We ran r2SCAN meta-GGA on Sc4SeS5 (space group C2/m) and found that its average on-site force constant of Sc is 129 N/m, its average on-site force constant of Se is 114 N/m and its average on-site force constant of S is 113 N/m.
When AgCuIn2S4 (space group I-42m) is calculated with r2SCAN meta-GGA, the average on-site force constant of Ag is 47 N/m, the average on-site force constant of Cu is 59 N/m, the average on-site force constant of In is 148 N/m and the average on-site force constant of S is 134 N/m.
When Ni3O4 (space group Cmmm) is calculated with r2SCAN+U, the average on-site force constant of Ni is 342 N/m and the average on-site force constant of O is 234 N/m.
We ran r2SCAN meta-GGA on GeB3 (space group Imma) and found that its average on-site force constant of Ge is 224 N/m and its average on-site force constant of B is 340 N/m.
When ZnNiAl4O8 (space group R3m) is calculated with r2SCAN+U, the average on-site force constant of Zn is 201 N/m, the average on-site force constant of Ni is 222 N/m, the average on-site force constant of Al is 332 N/m and the average on-site force constant of O is 276 N/m.
We ran r2SCAN meta-GGA on CuNbO3F (space group P-1) and found that its average on-site force constant of Cu is 218 N/m, its average on-site force constant of Nb is 583 N/m, its average on-site force constant of O is 249 N/m and its average on-site force constant of F is 110 N/m.
When Ba2Ag2SeSF2 (space group P4mm) is calculated with r2SCAN meta-GGA, the average on-site force constant of Ag is 34 N/m, the average on-site force constant of Ba is 93 N/m, the average on-site force constant of Se is 78 N/m, the average on-site force constant of S is 68 N/m and the average on-site force constant of F is 60 N/m.
When fcc Cu is calculated with r2SCAN meta-GGA, the average on-site force constant of Cu is 120 N/m.
When CaMoO4 (space group I4_1/amd) is calculated with r2SCAN meta-GGA, the average on-site force constant of Ca is 108 N/m, the average on-site force constant of Mo is 992 N/m and the average on-site force constant of O is 259 N/m.
When TiSn6F16 (space group C2/c) is calculated with r2SCAN+rVV10, the average on-site force constant of Ti is 473 N/m, the average on-site force constant of Sn is 150 N/m and the average on-site force constant of F is 94 N/m.
When BaLa4Cu4FeO13 (space group P4/m) is calculated with r2SCAN+U, the average on-site force constant of Ba is 74 N/m, the average on-site force constant of La is 143 N/m, the average on-site force constant of Cu is 263 N/m, the average on-site force constant of Fe is 268 N/m and the average on-site force constant of O is 137 N/m.
When ErPdTl (space group P-62m) is calculated with r2SCAN meta-GGA, the average on-site force constant of Er is 76 N/m, the average on-site force constant of Pd is 80 N/m and the average on-site force constant of Tl is 101 N/m.